Simulation summary

The recoil ejection of SiCl from the surface of chlorine-terminated silicon (111) surface with one Cl on each topmost atom (entire SiCl fragment knocked perpendicularly away from the surface, initially held by 3 Si–Si bonds with its Si atom 2.06 Å lower than the highest atom, lateral cell area 1.15 nm², 0 K) was studied in PBEsol on r2SCAN geometries (remark: the same calculation in r2SCAN missed its lab check on differences between elements' cohesive energies), where its energy to remove a neutral SiCl fragment to infinity without any relaxation equals 5.94 eV.
polar orthorhombic (Pca21) Hf0.5Zr0.5O2 with Ga on 6.25% of the cation sites and compensating vacancies on 1.56% of the O sites (coherently strained (111) film, 0% biaxial, disorder represented by one Hf15Zr15Ga2O63 quasirandom cell, single ferroelectric domain, 1-axis long, 3-axis parallel to the fluorite-referenced polarization) was studied in DFT (r2SCAN) (remark: not checked against measurements), where its d33,f along the film normal equals -4.04 pm/V.
Within optB88-vdW//rev-vdW-DF2, the reaction C2H4* + O* → CH2CH* + OH* on Mo(321) (remark: not checked against measurements) is found to have a surface reaction energy ΔE, each adsorbate in its own cell of 0.29 eV.
Within PBE0-D3(BJ)//ωB97X-D3(BJ), the gas-phase dissociative electron attachment e⁻ + Hf(NMe2)3(OEt) → Hf(NMe2)3 + OEt⁻ (remark: not checked against measurements) is found to have a thermochemical threshold at 0 K of 3.58 eV.
Within hybrid DFT (HSE06), an N dangling bond bonded to two Al and one Ga, close to the interface of SiO2 on polar Al0.25Ga0.75N faces (1.0 Å deep in Al0.25Ga0.75N, interface 2, N-face (000-1) Al0.25Ga0.75N/SiO2) (remark: one site in one model; this method missed its lab check) is found to have an a_iso (14N, atom with the most spin, q = 0) of 30.7 MHz.
Within RPBE, an isolated Ir adatom on strained Cu(100) (in-plane εxx = εyy = −1.5%) (remark: the same calculation in r2SCAN+rVV10 missed its lab check on metal adatoms) is found to have an adatom adsorption energy E_ads (gas-phase atom as zero, negative if bound) of -4.278 eV.
CH3CHCH3 on Ni/Si-terminated NiSi(111) was studied in rev-vdW-DF2, where its d_min(C–Si), adsorbate C to surface Si equals 1.93 Å and its r(C–C) within the adsorbate equals 1.53 Å.
Within r2SCAN+rVV10, a surface Ir atom (bonded to 9 Ir, and to 2 C of the adsorbate; 0.2 Å above the adsorbate-free surface's top heavy atom) beside intact adsorbed hexafluoroacetylacetone (enol) on bare Ir(111) (coverage 0.98 per nm²) is found to have a smallest bond length d(Ir–Ir) of 2.66 Å, a longest Ir-Ir bond distance of 2.88 Å, a shortest Ir(surface)–C(adsorbate) bond length of 2.12 Å and a longest Ir–C bond length to the adsorbate of 2.16 Å.